Simulation summary

orthorhombic SrAl2SiO3N2 (P212121) by r²SCAN => incompressibility 126 GPa
hexagonal GdZnIn (P63/mmc) by r²SCAN => incompressibility 68 GPa
cubic MnGa4 (Im-3m) by r²SCAN => incompressibility 89 GPa
pyrochlore Lu2Mn2O7 by r²SCAN => incompressibility 221 GPa